At the hybrid DFT (HSE06) level, Ba2In3GaO8 [R-3m] (remark: doubtful: it includes the strain energy of another functional's geometry) shows an alloy formation enthalpy from the Fd-3m parent compounds BaIn2O4 and BaGa2O4 of 2.779 meV atom⁻¹.

At the MACE-MPA-0 (machine-learned potential) level, Ba2InGa3O8 [R-3m] (remark: doubtful: the cell and its end members may not have kept one structure) shows an alloy formation enthalpy from the Fd-3m parent compounds BaIn2O4 and BaGa2O4 of 2.745 meV atom⁻¹.